Relaxed structures from a DFT study of W on Hf's site near the interface of amorphous HfO2 on monolayer WS2

They can include metastable forms and reference structures, such as a clean host or a free molecule. Learned potentials proposed many of the starting structures, and made any amorphous part.

A periodic cell (H8Hf45O96S32W17, charge +1, net moment 1 μB), relaxed in HSE06+D3(BJ):
198
Lattice="12.6808 0 0 0 10.9819 0 0 0 19.6542" pbc="T T T"
S 1.26 1.364 1.527
S 4.415 1.369 1.52
S 7.592 1.365 1.502
S 10.781 1.372 1.539
S 2.836 4.104 1.539
S 6.003 4.106 1.51
S 9.196 4.099 1.514
S 12.367 4.101 1.518
S 10.779 6.847 1.493
S 1.267 6.854 1.509
S 4.409 6.867 1.534
S 7.592 6.857 1.499
S 2.851 9.614 1.514
S 6.004 9.607 1.527
S 9.187 9.62 1.523
S 12.371 9.614 1.495
W 9.18 5.943 3.043
W 10.789 8.682 3.036
W 12.364 0.441 3.075
W 2.839 0.453 3.079
W 6.008 0.453 3.065
W 9.174 0.461 3.064
W 1.258 3.19 3.089
W 4.429 3.195 3.075
W 7.596 3.196 3.052
W 10.778 3.207 3.078
W 2.842 5.94 3.077
W 6.012 5.942 3.058
W 12.363 5.941 3.056
W 1.265 8.685 3.053
W 4.427 8.693 3.076
W 7.589 8.682 3.054
S 1.249 1.352 4.629
S 4.43 1.365 4.626
S 7.585 1.371 4.61
S 10.757 1.363 4.618
S 2.853 4.113 4.635
S 6.021 4.116 4.609
S 9.175 4.126 4.606
S 12.358 4.13 4.624
S 1.26 6.86 4.616
S 4.436 6.856 4.618
S 7.6 6.857 4.599
S 10.761 6.855 4.585
S 2.838 9.596 4.621
S 6.019 9.603 4.623
S 9.19 9.579 4.568
S 12.364 9.578 4.596
H 9.052 10.041 6.708
H 11.221 7.421 6.934
H 8.768 3.357 7.066
O 2.472 2.06 7.251
O 11.846 10.719 7.312
O 11.989 2.635 7.409
O 12.043 7.481 7.428
O 9.153 10.723 7.376
Hf 10.626 1.261 7.524
H 6.306 5.432 7.466
O 8.647 2.577 7.62
O 6.75 6.286 7.59
O 1.549 4.799 7.672
O 3.627 6.612 7.676
O 4.274 9.798 7.843
O 5.346 3.918 7.854
O 1.867 9.767 7.96
O 5.18 1.083 8.226
Hf 3.057 0.516 8.319
Hf 3.584 4.728 8.321
Hf 1.018 2.868 8.359
Hf 12.6 9.314 8.394
O 7.559 8.989 8.512
Hf 6.591 2.538 8.565
O 10.848 4.902 8.638
Hf 0.068 5.825 8.64
Hf 3.216 8.226 8.632
Hf 5.954 10.195 8.86
O 1.252 7.481 9.077
O 7.49 0.655 9.282
O 1.059 1.125 9.307
Hf 7.215 7.078 9.267
O 10.406 0.799 9.433
Hf 9.086 10.103 9.423
O 9.125 6.446 9.529
O 10.698 8.882 9.467
O 2.944 3.216 9.617
O 7.692 4.39 9.568
O 5.304 8.105 9.577
O 0.536 4.274 9.921
W 9.587 4.468 9.9
O 3.729 5.524 10.206
O 3.174 0.176 10.323
O 0.444 9.727 10.34
O 6.041 2.585 10.48
O 12.175 6.556 10.515
O 11.102 3.268 10.685
O 3.049 8.279 10.741
O 5.777 10.596 10.791
O 8.452 8.592 10.894
O 8.653 2.784 11.049
O 6.478 6.181 11.035
Hf 10.224 7.446 10.991
Hf 1.189 0.537 11.2
Hf 0.879 7.985 11.195
O 8.887 0.005 11.342
Hf 10.342 1.585 11.346
Hf 4.618 6.995 11.293
Hf 7.101 1.069 11.417
Hf 3.003 3.97 11.5
O 10.233 5.365 11.456
Hf 6.858 4.16 11.597
Hf 12.258 4.704 11.726
Hf 4.048 10.213 11.888
O 1.554 5.377 12.001
O 1.833 2.294 12.126
O 12.064 0.781 12.199
O 11.666 8.309 12.165
O 4.93 4.201 12.333
O 5.221 8.607 12.495
O 2.072 10.223 12.483
Hf 8.285 9.329 12.815
O 6.914 2.439 13.023
O 9.312 7.425 13.016
O 1.544 7.871 13.037
O 4.556 0.666 13.055
O 8.204 4.705 13.062
O 3.795 6.533 13.132
O 7.122 10.885 13.171
O 9.841 1.713 13.317
O 12.35 3.572 13.406
O 12.2 6.138 13.627
O 9.984 9.853 13.554
O 2.834 4.024 13.724
Hf 1.843 6.077 14.01
Hf 11.088 7.963 14.103
Hf 11.218 0.387 14.163
Hf 1.376 2.597 14.177
O 6.059 5.974 14.2
Hf 8.576 3.04 14.306
Hf 5.045 7.75 14.348
Hf 8.088 6.311 14.431
O 7.209 8.336 14.409
Hf 1.635 9.45 14.396
Hf 5.925 0.912 14.463
Hf 4.686 4.487 14.486
O 12.285 9.608 14.561
O 1.742 0.543 14.683
O 3.59 9.113 14.84
O 4.83 2.518 15.167
Hf 11.606 4.796 15.197
O 10.033 6.189 15.152
O 0.984 4.58 15.343
O 12.483 1.77 15.374
O 1.385 7.544 15.378
O 7.556 1.808 15.539
O 10.225 3.293 15.472
O 7.843 4.554 15.531
O 3.492 5.878 15.479
O 5.735 10.325 15.675
O 10.225 0.558 15.829
O 9.994 8.717 15.893
O 2.298 2.597 16.133
O 12.02 6.566 16.41
O 5.27 7.828 16.374
O 7.882 6.961 16.498
O 5.319 4.536 16.611
Hf 7.091 8.919 16.612
O 1.679 9.678 16.649
Hf 1.314 0.728 16.737
Hf 3.922 9.521 16.859
Hf 11.262 2.102 17.062
Hf 4.266 2.461 17.127
Hf 10.214 7.128 17.139
O 11.868 4.099 17.174
O 8.115 10.536 17.159
O 3.37 0.543 17.32
Hf 1.264 3.994 17.314
Hf 0.867 7.738 17.259
O 12.103 0.139 17.433
Hf 7.238 5.09 17.355
Hf 10.295 10.199 17.369
Hf 7.781 1.569 17.516
Hf 3.838 6.005 17.468
O 3.093 7.926 17.813
O 5.839 1.579 17.934
O 1.668 5.935 17.857
O 0.58 2.225 18.026
O 11.656 8.459 17.954
O 7.856 3.448 18.146
O 3.285 4.013 18.056
O 5.673 9.482 18.149
O 9.774 1.284 18.201
O 9.198 5.674 18.245
O 9.019 8.538 18.273
O 5.698 6.091 18.535
H 5.847 10.36 18.511
H 9.565 4.898 18.674
H 5.862 6.818 19.139
H 8.919 8.431 19.22

A periodic cell (H8Hf45O96S32W17), relaxed in HSE06+D3(BJ):
198
Lattice="12.6808 0 0 0 10.9819 0 0 0 19.6542" pbc="T T T"
S 1.279 1.587 1.513
S 4.435 1.592 1.512
S 7.607 1.589 1.5
S 10.795 1.598 1.525
S 2.856 4.325 1.527
S 6.024 4.319 1.507
S 9.211 4.31 1.511
S 12.378 4.316 1.509
S 1.284 7.071 1.491
S 4.431 7.087 1.514
S 7.604 7.071 1.482
S 10.794 7.057 1.474
S 2.869 9.837 1.496
S 6.02 9.842 1.515
S 9.202 9.85 1.492
S 12.39 9.837 1.468
W 6.026 6.161 3.044
W 9.195 6.16 3.028
W 12.38 6.158 3.04
W 1.281 8.906 3.032
W 7.608 8.905 3.029
W 10.805 8.902 3.005
W 2.856 0.675 3.067
W 6.026 0.679 3.063
W 9.194 0.68 3.05
W 12.378 0.661 3.056
W 1.275 3.41 3.076
W 4.446 3.415 3.068
W 7.614 3.417 3.053
W 10.793 3.422 3.077
W 2.861 6.162 3.061
W 4.444 8.915 3.057
S 9.212 9.793 4.539
S 1.262 1.572 4.613
S 4.442 1.587 4.621
S 7.61 1.591 4.611
S 10.776 1.57 4.613
S 2.868 4.334 4.622
S 6.035 4.341 4.605
S 12.377 4.348 4.617
S 9.193 4.352 4.598
S 1.278 7.082 4.595
S 4.451 7.082 4.603
S 7.615 7.083 4.581
S 10.776 7.081 4.559
S 2.852 9.818 4.604
S 6.039 9.821 4.607
S 12.378 9.797 4.571
H 9.024 10.18 6.65
H 11.331 7.545 6.812
O 2.447 1.961 7.276
O 12.142 7.585 7.326
O 11.837 10.731 7.349
O 11.997 2.633 7.386
O 9.101 10.83 7.351
H 6.679 5.332 7.52
Hf 10.637 1.28 7.589
O 9.011 2.969 7.637
O 1.565 4.732 7.58
O 3.69 6.542 7.61
O 7.476 5.872 7.697
O 5.28 3.871 7.82
O 10.72 5.174 7.81
O 4.251 9.682 7.831
O 1.843 9.637 7.962
Hf 2.968 0.383 8.322
O 5.02 1.007 8.255
W 9.097 4.638 8.333
Hf 3.545 4.685 8.293
Hf 1 2.805 8.387
O 7.551 8.963 8.434
Hf 12.557 9.317 8.449
Hf 0.068 5.816 8.454
Hf 3.231 8.107 8.642
Hf 6.392 2.457 8.73
Hf 5.937 10.18 8.781
O 1.319 7.326 9.061
O 7.397 0.668 9.198
O 0.997 1.028 9.324
Hf 7.29 7.166 9.441
O 10.658 8.857 9.396
Hf 9.075 10.039 9.394
O 10.326 0.752 9.464
O 7.539 4.087 9.507
O 9.13 6.25 9.502
O 5.346 7.893 9.502
O 2.796 3.24 9.644
H 9.839 4.026 9.69
O 0.272 4.263 9.689
O 3.737 5.48 10.174
O 3.139 0.092 10.318
O 12.081 6.497 10.306
O 0.495 9.575 10.399
O 5.824 2.468 10.596
O 3.118 8.197 10.75
O 5.778 10.375 10.71
O 8.383 8.342 10.816
O 11.345 2.919 10.971
O 6.57 6.1 11.054
Hf 10.229 7.137 11.056
Hf 0.857 7.77 11.174
Hf 1.119 0.469 11.254
O 8.382 2.419 11.272
Hf 4.667 6.85 11.324
O 8.714 10.764 11.304
Hf 10.188 1.509 11.402
Hf 2.997 3.954 11.525
Hf 6.917 0.953 11.564
Hf 6.963 4.034 11.577
Hf 12.158 4.552 11.649
Hf 4.031 10.094 11.838
O 1.508 5.369 11.903
O 10.421 5.377 11.856
O 1.806 2.249 12.142
O 11.66 8.114 12.146
O 12.011 0.571 12.25
O 4.95 4.259 12.305
O 5.261 8.509 12.482
O 2.134 10.257 12.544
O 4.827 0.594 12.847
Hf 8.271 9.237 12.78
O 1.557 7.856 13.016
O 8.194 4.627 13.097
O 3.774 6.49 13.135
O 9.247 7.379 13.058
O 6.791 2.421 13.176
O 7.225 10.83 13.32
O 9.836 1.621 13.408
O 12.404 3.608 13.495
O 9.976 9.765 13.525
O 2.819 4 13.704
O 12.331 6.205 13.851
Hf 1.796 6.04 14.016
Hf 11.07 7.89 14.102
Hf 11.21 0.284 14.184
Hf 1.359 2.569 14.207
O 6.059 5.918 14.231
Hf 8.575 2.974 14.332
Hf 5.029 7.683 14.354
O 7.183 8.281 14.439
Hf 1.643 9.405 14.406
Hf 5.931 0.881 14.515
Hf 4.696 4.419 14.464
Hf 8.086 6.249 14.463
O 12.287 9.504 14.583
O 1.747 0.495 14.72
O 3.615 9.1 14.833
O 4.755 2.435 15.167
Hf 11.634 4.757 15.232
O 10.057 6.164 15.181
O 12.476 1.702 15.391
O 1.024 4.534 15.414
O 1.469 7.498 15.418
O 10.224 3.249 15.506
O 3.518 5.808 15.475
O 7.544 1.754 15.597
O 7.868 4.501 15.571
O 5.72 10.296 15.742
O 10.215 0.483 15.87
O 9.992 8.673 15.936
O 2.29 2.543 16.174
O 5.258 7.772 16.377
O 12.055 6.478 16.533
O 7.871 6.912 16.53
O 5.334 4.447 16.623
Hf 7.086 8.868 16.599
O 1.696 9.631 16.669
Hf 1.316 0.678 16.764
Hf 3.926 9.477 16.872
Hf 11.256 2.046 17.069
Hf 4.262 2.414 17.151
O 11.873 4.029 17.208
Hf 10.245 7.088 17.171
O 8.101 10.465 17.24
Hf 0.894 7.684 17.284
O 3.373 0.489 17.362
Hf 1.267 3.941 17.362
Hf 7.239 5.032 17.376
Hf 10.303 10.145 17.416
O 12.108 0.089 17.463
Hf 3.844 5.953 17.459
Hf 7.779 1.509 17.563
O 3.11 7.877 17.839
O 1.704 5.882 17.906
O 5.835 1.54 17.974
O 11.69 8.436 17.979
O 0.584 2.166 18.065
O 3.302 3.959 18.089
O 9.777 1.237 18.24
O 7.854 3.398 18.194
O 5.68 9.354 18.184
O 9.215 5.621 18.254
O 9.077 8.472 18.346
O 5.693 6.072 18.544
H 9.595 4.824 18.63
H 5.884 10.201 18.593
H 5.849 6.91 18.988
H 8.968 8.29 19.278

A periodic cell (H8Hf45O96S32W17), relaxed in HSE06+D3(BJ):
198
Lattice="12.6808 0 0 0 10.9819 0 0 0 19.6542" pbc="T T T"
S 1.33 1.508 1.535
S 4.488 1.513 1.541
S 7.658 1.509 1.528
S 10.844 1.516 1.545
S 6.075 4.248 1.534
S 9.261 4.236 1.531
S 12.432 4.24 1.529
S 1.337 6.993 1.516
S 4.486 7.012 1.549
S 7.656 6.995 1.516
S 10.841 6.983 1.503
S 2.924 9.757 1.524
S 6.075 9.759 1.547
S 9.253 9.766 1.526
S 12.437 9.755 1.497
S 2.911 4.248 1.552
W 10.855 8.824 3.04
W 2.907 0.596 3.092
W 6.077 0.6 3.091
W 9.246 0.602 3.078
W 12.427 0.584 3.079
W 1.327 3.332 3.098
W 4.498 3.338 3.095
W 7.667 3.341 3.077
W 10.843 3.344 3.093
W 2.913 6.084 3.088
W 6.08 6.085 3.079
W 9.247 6.079 3.058
W 12.431 6.08 3.063
W 1.333 8.827 3.057
W 4.496 8.837 3.091
W 7.662 8.825 3.067
S 1.31 1.494 4.635
S 4.493 1.508 4.647
S 7.662 1.518 4.636
S 10.828 1.501 4.636
S 2.919 4.256 4.646
S 6.089 4.261 4.632
S 9.249 4.264 4.63
S 12.426 4.27 4.636
S 1.327 7.004 4.621
S 4.501 7.001 4.637
S 7.671 6.999 4.619
S 10.829 6.997 4.589
S 2.901 9.739 4.631
S 6.09 9.743 4.64
S 9.265 9.72 4.582
S 12.432 9.72 4.597
H 9.054 10.306 6.671
H 11.329 7.44 6.873
O 2.492 2.039 7.237
O 12.09 2.628 7.345
O 11.838 10.726 7.302
O 12.155 7.539 7.355
O 9.122 10.941 7.39
H 6.259 5.436 7.466
O 1.642 4.795 7.613
H 8.751 5.07 7.634
O 6.598 6.332 7.613
Hf 10.704 1.319 7.681
O 3.614 6.646 7.704
O 5.338 3.901 7.849
O 4.269 9.827 7.832
O 1.857 9.772 7.964
O 11.025 5.056 8.233
Hf 3.027 0.515 8.342
O 5.107 1.129 8.315
O 9.313 2.917 8.252
Hf 3.616 4.75 8.333
Hf 1.061 2.877 8.352
Hf 12.584 9.341 8.387
O 7.509 9.071 8.451
Hf 0.217 5.89 8.556
Hf 6.523 2.562 8.737
Hf 3.233 8.262 8.665
Hf 5.924 10.266 8.876
W 9.503 4.569 9.043
O 1.283 7.526 9.101
O 9.052 6.545 9.206
Hf 7.141 7.174 9.246
O 7.455 0.716 9.281
O 1.05 1.131 9.312
O 10.651 8.814 9.39
Hf 9.072 10.076 9.419
O 10.478 0.654 9.539
O 2.934 3.221 9.613
O 7.608 4.304 9.594
O 5.26 8.141 9.596
O 0.487 4.309 9.8
O 3.717 5.509 10.222
O 3.134 0.137 10.344
O 0.383 9.724 10.34
O 12.168 6.523 10.449
O 5.93 2.57 10.587
O 11.314 3.01 10.79
O 3.04 8.256 10.781
O 8.399 8.477 10.811
O 5.749 10.56 10.811
O 10.109 5.218 10.903
Hf 10.167 7.296 10.856
O 6.502 6.189 11.021
Hf 1.116 0.516 11.218
Hf 0.805 7.978 11.188
O 8.473 2.529 11.251
Hf 4.62 6.955 11.308
O 8.789 10.847 11.339
Hf 10.257 1.548 11.399
Hf 7.052 1.046 11.534
Hf 3.021 3.928 11.517
Hf 6.948 4.149 11.601
Hf 12.151 4.613 11.593
Hf 4.006 10.151 11.887
O 1.503 5.242 11.984
O 1.815 2.247 12.124
O 11.559 8.232 12.088
O 12.025 0.663 12.28
O 4.953 4.233 12.332
O 5.229 8.563 12.51
O 2.018 10.167 12.476
Hf 8.233 9.235 12.757
O 9.242 7.308 12.942
O 1.454 7.798 13.02
O 4.554 0.582 13.078
O 8.272 4.633 13.084
O 3.733 6.522 13.109
O 6.793 2.414 13.162
O 7.136 10.826 13.248
O 9.807 1.607 13.397
O 12.301 3.547 13.399
O 12.094 6.079 13.569
O 9.915 9.745 13.552
O 2.842 3.941 13.72
Hf 1.818 5.999 13.968
Hf 11.017 7.875 14.034
Hf 11.175 0.269 14.179
Hf 1.306 2.551 14.152
O 6.033 5.908 14.176
Hf 8.539 2.951 14.337
Hf 5.01 7.676 14.348
Hf 8.054 6.245 14.434
O 7.183 8.264 14.413
Hf 1.595 9.377 14.385
Hf 5.897 0.845 14.51
Hf 4.695 4.38 14.475
O 12.238 9.477 14.553
O 1.673 0.471 14.674
O 3.563 9.062 14.828
Hf 11.57 4.732 15.148
O 9.991 6.139 15.144
O 4.782 2.431 15.208
O 0.957 4.525 15.311
O 12.429 1.706 15.368
O 3.493 5.793 15.445
O 1.405 7.455 15.358
O 10.181 3.244 15.498
O 7.786 4.486 15.538
O 7.528 1.73 15.607
O 5.703 10.252 15.728
O 10.183 0.478 15.861
O 9.926 8.662 15.918
O 2.247 2.528 16.12
O 12.001 6.508 16.366
O 5.238 7.751 16.364
O 7.842 6.892 16.512
O 5.294 4.465 16.628
Hf 7.071 8.85 16.606
O 1.648 9.607 16.629
Hf 1.271 0.663 16.722
Hf 3.895 9.451 16.854
Hf 11.222 2.043 17.057
Hf 10.202 7.067 17.123
Hf 4.219 2.385 17.153
O 11.841 4.045 17.152
Hf 0.844 7.664 17.226
O 8.07 10.456 17.244
O 3.327 0.469 17.328
Hf 1.222 3.93 17.291
O 12.075 0.07 17.437
Hf 7.203 5.027 17.365
Hf 3.809 5.93 17.439
Hf 10.262 10.131 17.396
Hf 7.742 1.5 17.573
O 1.64 5.865 17.838
O 3.066 7.854 17.8
O 11.653 8.383 17.943
O 5.792 1.531 17.98
O 0.54 2.165 18.02
O 3.242 3.947 18.055
O 9.749 1.231 18.227
O 7.823 3.392 18.177
O 9.184 5.611 18.233
O 5.645 9.327 18.176
O 9.035 8.451 18.32
O 5.653 6.053 18.539
H 9.556 4.827 18.643
H 5.845 10.161 18.614
H 5.8 6.867 19.026
H 8.931 8.261 19.252

A periodic cell (H8Hf45O96S32W17, charge -1, net moment 1 μB), relaxed in HSE06+D3(BJ):
198
Lattice="12.6808 0 0 0 10.9819 0 0 0 19.6542" pbc="T T T"
S 1.256 1.599 1.53
S 4.414 1.603 1.524
S 7.589 1.601 1.514
S 10.774 1.61 1.54
S 2.836 4.336 1.54
S 6.006 4.332 1.523
S 9.188 4.324 1.527
S 12.359 4.328 1.525
S 1.264 7.083 1.506
S 4.415 7.096 1.527
S 7.584 7.082 1.5
S 10.774 7.068 1.497
S 2.847 9.848 1.51
S 6.003 9.85 1.525
S 9.18 9.864 1.514
S 12.366 9.851 1.489
W 9.173 6.169 3.048
W 1.26 8.918 3.048
W 7.589 8.915 3.046
W 10.784 8.916 3.027
W 2.836 0.686 3.08
W 6.006 0.689 3.072
W 9.173 0.694 3.067
W 12.355 0.676 3.076
W 1.256 3.422 3.092
W 4.426 3.426 3.081
W 7.594 3.427 3.07
W 10.77 3.435 3.091
W 2.842 6.173 3.074
W 6.008 6.173 3.062
W 12.361 6.169 3.058
W 4.425 8.925 3.069
S 1.244 1.584 4.632
S 4.424 1.597 4.632
S 7.585 1.599 4.623
S 10.751 1.589 4.628
S 2.85 4.346 4.635
S 6.014 4.35 4.622
S 9.172 4.358 4.62
S 12.355 4.358 4.633
S 1.261 7.093 4.611
S 4.431 7.094 4.618
S 7.595 7.095 4.602
S 10.756 7.09 4.577
S 2.834 9.828 4.616
S 6.018 9.833 4.619
S 9.193 9.808 4.561
S 12.358 9.812 4.593
H 9.171 10.19 6.699
H 11.307 7.633 6.833
O 2.477 2.072 7.297
O 12.148 7.698 7.292
O 11.664 10.852 7.332
O 11.925 2.638 7.36
O 9.022 10.86 7.369
H 6.611 5.408 7.468
O 8.62 2.843 7.589
O 1.542 4.773 7.579
Hf 10.416 1.452 7.653
O 10.727 5.233 7.732
O 7.391 5.949 7.674
O 3.674 6.535 7.661
O 4.251 9.75 7.84
O 5.302 3.874 7.879
O 1.834 9.736 7.923
O 5.132 1.05 8.223
Hf 3.007 0.472 8.325
Hf 3.539 4.654 8.324
Hf 0.927 2.844 8.36
W 9.162 4.621 8.367
Hf 0.052 5.898 8.42
Hf 12.509 9.487 8.373
O 7.55 8.972 8.464
Hf 6.596 2.516 8.621
Hf 3.204 8.163 8.6
Hf 5.949 10.21 8.805
O 1.314 7.386 9.041
O 7.454 0.64 9.293
O 0.986 1.051 9.269
H 10.073 3.607 9.361
Hf 7.283 7.143 9.393
O 10.682 8.883 9.357
Hf 9.091 10.033 9.416
O 10.31 0.786 9.498
O 9.145 6.297 9.469
O 5.336 7.941 9.487
O 7.639 4.161 9.567
O 0.182 4.314 9.618
O 2.723 3.256 9.675
O 3.781 5.43 10.211
O 3.123 0.172 10.32
O 12.106 6.542 10.309
O 0.442 9.665 10.345
O 5.973 2.487 10.539
O 3.089 8.242 10.694
O 5.741 10.441 10.733
O 8.406 8.351 10.823
O 11.677 2.73 11.034
O 6.536 6.116 11.047
Hf 10.23 7.093 11.046
Hf 0.821 7.886 11.123
Hf 1.077 0.53 11.223
O 8.494 2.462 11.289
Hf 4.648 6.918 11.258
Hf 10.265 1.526 11.426
O 8.816 10.764 11.351
Hf 7.033 0.97 11.485
Hf 3.042 3.923 11.556
Hf 6.984 4.041 11.569
Hf 12.207 4.519 11.619
O 10.435 5.291 11.771
Hf 3.997 10.147 11.843
O 1.517 5.275 11.914
O 11.632 8.133 12.146
O 1.832 2.229 12.176
O 12.011 0.48 12.309
O 4.991 4.141 12.359
O 5.199 8.528 12.484
O 2.053 10.226 12.481
Hf 8.281 9.212 12.767
O 4.644 0.599 12.968
O 9.255 7.331 13.05
O 1.551 7.819 12.969
O 8.207 4.612 13.12
O 3.78 6.441 13.071
O 6.848 2.35 13.153
O 7.137 10.765 13.227
O 9.862 1.605 13.432
O 12.405 3.593 13.517
O 9.948 9.731 13.596
O 2.831 3.978 13.733
O 12.32 6.18 13.832
Hf 1.796 6.014 13.981
Hf 11.069 7.863 14.104
Hf 11.205 0.243 14.213
Hf 1.361 2.547 14.209
O 6.066 5.898 14.227
Hf 8.585 2.95 14.341
Hf 4.996 7.638 14.322
O 7.179 8.256 14.419
Hf 1.634 9.382 14.365
Hf 5.928 0.86 14.462
Hf 4.712 4.392 14.461
Hf 8.088 6.232 14.472
O 12.287 9.464 14.605
O 1.74 0.464 14.71
O 3.6 9.075 14.813
O 4.8 2.43 15.187
Hf 11.644 4.735 15.231
O 10.06 6.145 15.192
O 12.478 1.671 15.408
O 1.036 4.523 15.419
O 3.545 5.834 15.442
O 1.468 7.478 15.381
O 10.228 3.231 15.527
O 7.562 1.715 15.595
O 7.868 4.485 15.585
O 5.723 10.29 15.726
O 10.208 0.463 15.906
O 10.012 8.65 15.971
O 2.3 2.513 16.169
O 5.248 7.758 16.348
O 12.071 6.45 16.523
O 5.341 4.453 16.633
O 7.873 6.918 16.555
Hf 7.057 8.861 16.555
O 1.705 9.608 16.654
Hf 1.319 0.65 16.755
Hf 3.918 9.457 16.845
Hf 11.263 2.023 17.082
Hf 4.277 2.38 17.151
O 11.886 4.006 17.216
Hf 10.277 7.067 17.186
Hf 0.919 7.659 17.259
O 8.104 10.4 17.287
O 3.379 0.466 17.356
Hf 1.281 3.916 17.357
Hf 7.248 5.018 17.387
Hf 3.86 5.935 17.438
Hf 10.323 10.114 17.445
O 12.12 0.066 17.482
Hf 7.791 1.469 17.556
O 3.116 7.859 17.824
O 1.727 5.856 17.894
O 5.848 1.51 17.982
O 11.758 8.404 17.98
O 0.6 2.141 18.067
O 3.317 3.933 18.08
O 7.849 3.366 18.186
O 5.666 9.321 18.167
O 9.781 1.217 18.262
O 9.235 5.587 18.25
O 9.212 8.447 18.445
O 5.695 6.083 18.546
H 9.616 4.779 18.599
H 5.88 10.162 18.584
H 5.851 6.946 18.94
H 9.275 8.238 19.376

A periodic cell (H8Hf45O96S32W17, charge -1, net moment 1 μB), relaxed in HSE06+D3(BJ):
198
Lattice="12.6808 0 0 0 10.9819 0 0 0 19.6542" pbc="T T T"
S 1.373 1.368 1.538
S 4.523 1.373 1.545
S 7.692 1.367 1.517
S 10.886 1.369 1.532
S 6.105 4.118 1.527
S 9.298 4.104 1.507
S 12.482 4.11 1.519
S 1.38 6.862 1.528
S 7.69 6.864 1.516
S 10.886 6.853 1.5
S 2.963 9.618 1.54
S 9.293 9.625 1.541
S 12.482 9.616 1.507
S 2.95 4.115 1.557
S 4.518 6.877 1.563
S 6.112 9.612 1.554
W 9.287 5.942 3.046
W 10.897 8.687 3.048
W 12.466 0.448 3.081
W 2.945 0.458 3.102
W 6.116 0.46 3.091
W 9.284 0.469 3.072
W 1.367 3.195 3.098
W 4.537 3.201 3.096
W 7.705 3.204 3.058
W 10.885 3.207 3.066
W 2.95 5.946 3.101
W 6.119 5.948 3.082
W 12.469 5.944 3.064
W 1.371 8.692 3.074
W 4.535 8.699 3.107
W 7.7 8.687 3.077
S 1.346 1.361 4.64
S 7.702 1.387 4.626
S 10.863 1.377 4.621
S 6.136 4.119 4.629
S 9.294 4.118 4.597
S 12.457 4.128 4.626
S 1.36 6.864 4.633
S 4.543 6.86 4.649
S 7.716 6.855 4.62
S 10.863 6.853 4.589
S 2.94 9.604 4.647
S 9.307 9.59 4.586
S 12.467 9.593 4.612
S 4.535 1.374 4.651
S 2.957 4.115 4.653
S 6.132 9.61 4.651
H 9.111 10.119 6.715
H 11.287 7.526 6.89
H 8.638 5.174 6.987
O 2.451 2.047 7.251
O 12.137 7.602 7.329
O 11.767 10.758 7.32
O 11.969 2.625 7.396
O 9.074 10.817 7.371
H 6.204 5.474 7.519
Hf 10.54 1.331 7.629
O 1.6 4.779 7.575
O 6.591 6.352 7.659
O 3.604 6.625 7.682
O 8.852 2.775 7.812
O 5.314 3.89 7.837
O 4.251 9.803 7.827
O 1.841 9.78 7.968
O 10.913 5.099 8.071
O 5.125 1.098 8.244
Hf 3.019 0.511 8.332
Hf 3.581 4.725 8.32
Hf 0.985 2.872 8.357
W 9.233 4.609 8.429
Hf 12.543 9.388 8.413
Hf 0.157 5.895 8.503
O 7.512 9.033 8.476
Hf 6.594 2.531 8.63
Hf 3.215 8.238 8.656
Hf 5.92 10.243 8.858
O 1.284 7.495 9.071
O 7.442 0.674 9.279
O 1.016 1.125 9.315
Hf 7.169 7.17 9.304
O 9.067 6.405 9.359
O 10.662 8.869 9.383
Hf 9.065 10.056 9.441
O 10.37 0.745 9.5
O 7.626 4.287 9.481
O 2.864 3.259 9.63
O 5.263 8.124 9.604
O 0.417 4.333 9.742
O 3.715 5.534 10.201
O 3.128 0.171 10.332
O 12.111 6.549 10.348
O 0.422 9.698 10.38
O 5.952 2.577 10.508
O 11.243 3.094 10.781
O 3.029 8.269 10.774
O 8.398 8.463 10.844
O 5.731 10.555 10.788
O 6.484 6.166 11.018
Hf 10.178 7.222 10.972
Hf 1.109 0.542 11.227
O 8.435 2.561 11.22
Hf 0.812 7.91 11.176
Hf 4.61 6.971 11.312
O 8.772 10.87 11.348
Hf 10.222 1.621 11.37
Hf 7.016 1.058 11.5
Hf 2.971 4.01 11.515
Hf 6.931 4.135 11.548
Hf 12.118 4.643 11.615
O 10.344 5.443 11.741
O 1.485 5.41 11.942
Hf 3.997 10.185 11.876
O 1.777 2.316 12.13
O 11.592 8.203 12.123
O 12.006 0.72 12.25
O 4.928 4.249 12.321
O 5.207 8.59 12.51
O 2.052 10.281 12.519
Hf 8.244 9.301 12.767
O 4.576 0.645 13.024
O 1.503 7.902 13.024
O 6.793 2.442 13.13
O 8.15 4.692 13.096
O 3.748 6.538 13.129
O 9.207 7.433 13.057
O 7.114 10.866 13.247
O 9.809 1.7 13.382
O 12.336 3.654 13.451
O 9.935 9.836 13.543
O 2.788 4.046 13.709
O 12.267 6.249 13.821
Hf 1.759 6.087 13.998
Hf 11.023 7.949 14.069
Hf 11.171 0.354 14.162
Hf 1.312 2.624 14.176
O 6.024 5.977 14.228
Hf 8.535 3.031 14.317
Hf 4.66 4.476 14.45
Hf 4.99 7.736 14.36
O 7.146 8.339 14.445
Hf 1.596 9.459 14.399
Hf 5.885 0.923 14.481
Hf 8.049 6.313 14.457
O 12.244 9.569 14.56
O 1.697 0.548 14.704
O 3.56 9.131 14.847
O 4.765 2.517 15.175
Hf 11.589 4.809 15.216
O 10.017 6.215 15.177
O 12.44 1.772 15.382
O 0.974 4.58 15.384
O 1.403 7.55 15.41
O 10.183 3.305 15.501
O 3.477 5.872 15.47
O 7.519 1.809 15.583
O 7.83 4.557 15.566
O 5.685 10.343 15.73
O 10.186 0.546 15.855
O 9.96 8.726 15.924
O 2.263 2.599 16.149
O 5.222 7.823 16.39
O 12.012 6.515 16.539
O 7.84 6.968 16.532
O 5.3 4.524 16.629
Hf 7.046 8.926 16.594
Hf 1.282 0.736 16.746
O 1.653 9.688 16.667
Hf 3.885 9.531 16.868
Hf 11.222 2.101 17.059
Hf 4.234 2.471 17.135
O 11.842 4.077 17.197
Hf 10.205 7.138 17.159
O 8.071 10.521 17.223
O 3.338 0.548 17.347
Hf 1.236 3.993 17.337
Hf 0.854 7.733 17.272
Hf 7.208 5.087 17.371
Hf 10.271 10.196 17.39
O 12.074 0.148 17.452
Hf 7.748 1.566 17.543
Hf 3.815 6.009 17.45
O 3.069 7.933 17.839
O 1.671 5.931 17.888
O 5.803 1.592 17.968
O 11.649 8.492 17.966
O 0.563 2.221 18.056
O 3.267 4.012 18.076
O 9.742 1.296 18.228
O 7.818 3.45 18.189
O 5.635 9.447 18.181
O 9.185 5.672 18.259
O 9.037 8.529 18.33
H 5.829 10.319 18.543
H 9.564 4.873 18.631
O 5.668 6.119 18.551
H 5.826 6.947 19.01
H 8.954 8.389 19.273
